Computed values

Crystal; Case; Method; Remark; ¹⁷O quadrupolar coupling constant C_Q [MHz]
amorphous InGaZnO4 of low density (4.75 g/cm³); "O atom (bonded to 2 In, 1 Ga and 1 Zn; 2.59 Å from the defect) at an O vacancy (charge 0; the missing O was bonded to 3 In and 1 Ga; nearest metals In at 2.0 Å, Ga at 2.0 Å, In at 2.2 Å, In at 2.5 Å and Zn at 3.5 Å)"; HSE06 on r²SCAN geometries; "such values missed their lab check; a learned potential made the glass"; -2.16